DFT results

A Cr-for-In substitution in bixbyite In2O3 (space group #206) (C2-symmetric In site, neutral, 3 unpaired electrons) was studied in PBEsol (remark: sensitive to a small gap between the defect's levels), where its on-site IFC of Cr (softest axis) equals 12.9 eV/Å², its intermediate principal on-site spring constant k_mid of chromium equals 16.1 eV/Å² and its on-site IFC of Cr (stiffest axis) equals 17.7 eV/Å².
A Cr-for-C substitution in 4H-SiC (space group #186) (4H polytype, quasi-cubic (k) C site, neutral, 2 unpaired electrons, Cr relaxed off the site, like an interstitial beside a vacancy) was studied in PBEsol (remark: from a small supercell, whose images affect the defect strongly), where its on-site IFC of Cr (softest axis) equals 10.5 eV/Å², its intermediate principal on-site spring constant k_mid of chromium equals 27.1 eV/Å² and its on-site IFC of Cr (stiffest axis) equals 27.3 eV/Å².
Cr on Al's site in wurtzite AlN (space group P63mc) (charge -1, 4 unpaired electrons) was studied in PBEsol (remark: sensitive to a small gap between the defect's levels), where its on-site IFC of Cr (softest axis) equals 7.0 eV/Å², its intermediate principal on-site spring constant k_mid of chromium equals 7.0 eV/Å² and its on-site IFC of Cr (stiffest axis) equals 16.5 eV/Å².